First-principles data

We ran PBEsol on Mn$_5$Co$_6$Ge in Immm ([001] axis strained by +2%, remaining dimensions unchanged) and found that its DOS near E$_F$ (about ±0.4 eV) is 0.672 states/eV per atom, its spin polarization around the Fermi energy is 77.63 %, its largest on-site spin moment is 2.820 μB, its strain energy E$_s$ is 5.391 meV per atom and its uniaxial stress σ (positive in tension) is 7.529 GPa. When Y2C3 in I-43d (at 16 GPa) is calculated with vdW-DF3-opt1, the DOS near E$_F$ (about ±0.4 eV) is 0.344 states/eV per atom. When ZrMoSi in Pnma (under biaxial strain of -1% in the (100) plane) is calculated with r2SCAN, the DOS near E$_F$ (about ±0.4 eV) is 0.429 states/eV per atom, the strain energy E$_s$ is 3.583 meV per atom and the ⟨σ$_∥$⟩ (tension positive) is -3.376 GPa. When Ru$_2$CuAl$_2$Ga in I4/mmm is calculated with MVS, the DOS near E$_F$ (about ±0.4 eV) is 0.403 states/eV per atom. We ran MS-B86bl on HfNb3O8 in R-3m and found that its DOS near E$_F$ (about ±0.4 eV) is 0.795 states/eV per atom. When Nb$_2$WO$_8$ in Cm is calculated with r2SCAN, the DOS near E$_F$ (about ±0.4 eV) is 0.052 states/eV per atom. When Y3Co4As4 in Immm is calculated with HISS, the DOS near E$_F$ (about ±0.4 eV) is 0.267 states/eV per atom. We ran vdW-DF2 on ordered ZrVSi$_{0.25}$Ge$_{0.75}$ in Pm and found that its DOS near E$_F$ (about ±0.4 eV) is 0.715 states/eV per atom. We ran r2SCAN on Ti2PtSiGe in Cmmm (remark: doubtful: the average over energy may be far from the value at the Fermi level itself, and can even change the other way) and found that its DOS near E$_F$ (about ±0.4 eV) is 0.600 states/eV per atom. We ran LAK on MgTi2O4 in Fd-3m (+2.4% uniaxial strain along [111]) and found that its DOS near E$_F$ (about ±0.4 eV) is 0.614 states/eV per atom. When Nb$_3$MoCu$_2$Al$_6$ in P3m1 (sheared by +3% between the [11$\bar{2}$0] and [0001] axes) is calculated with PBEsol, the DOS near E$_F$ (about ±0.4 eV) is 0.353 states/eV per atom, the strain energy E$_s$ is 4.577 meV per atom and the τ is 3.308 GPa. When Cu4Zn2SiGeO4Te4 in Amm2 is calculated with r2SCAN, the DOS near E$_F$ (about ±0.4 eV) is 0.215 states/eV per atom.